r2SCAN gives Mg2IrCu3 [R-3m] a theoretical density of 8.26 g/cm3, an energy relative to competing phases of -18 meV atom⁻¹, a cohesive energy Ec of 3.92 eV per atom and a DOS at EF of 0.42 per eV per atom.
r2SCAN predicts that orthorhombic Ta2ZrC2 [Immm] has a theoretical density of 11.36 g/cm3, an energy relative to competing phases of 50 meV atom⁻¹, a cohesive energy Ec of 8.14 eV per atom and a DOS at EF of 0.29 per eV per atom.
r2SCAN predicts that triclinic V11NiO18 [P1] has a theoretical density of 5.06 g/cm3, an energy relative to competing phases of 24 meV atom⁻¹, a cohesive energy Ec of 6.13 eV per atom and a DOS at EF of 0.31 per eV per atom.
r2SCAN gives Ca2FeN2 [C2/m] a theoretical density of 3.49 g/cm3, an energy relative to competing phases of -27 meV atom⁻¹ and a cohesive energy Ec of 4.58 eV per atom.
r2SCAN predicts that orthorhombic Sc5Ge4 [Pnma] (without spin polarization) has a theoretical density of 4.80 g/cm3, a cohesive energy Ec of 4.89 eV per atom and a DOS at EF of 0.443 per eV per atom.
r2SCAN gives orthorhombic Fe14VGe [Cmmm] a theoretical density of 7.89 g/cm3, an energy relative to competing phases of 15 meV atom⁻¹, a cohesive energy Ec of 4.67 eV per atom and a DOS at EF of 0.56 per eV per atom.
r2SCAN predicts that hexagonal Al3Ga2Ba3 [P6_3/mmc] has a theoretical density of 4.66 g/cm3, an energy relative to competing phases of -9 meV atom⁻¹, a cohesive energy Ec of 3.25 eV per atom and a DOS at EF of 0.44 per eV per atom.
r2SCAN+rVV10 predicts that MoCr2 [Fd-3m] has a theoretical density of 8.62 g/cm3, an energy relative to competing phases of 292 meV atom⁻¹, a cohesive energy Ec of 4.21 eV per atom and a DOS at EF of 1.37 per eV per atom.